| Crystal | Space group | Case | Theory | Remark | Surface energy σ [J m⁻²] |
|---|---|---|---|---|---|
| monoclinic Mo3Ti2(1 0 0) | No. 12 | 6.3 Å film | DFT-PBE | doubtful: it includes the strain energy of another functional's geometry | 2.33 |
| monoclinic AsPTa(0 0 1) | No. 10 | 20.0 Å film | SevenNet-l3i5 (machine-learned potential) | - | 1.94 |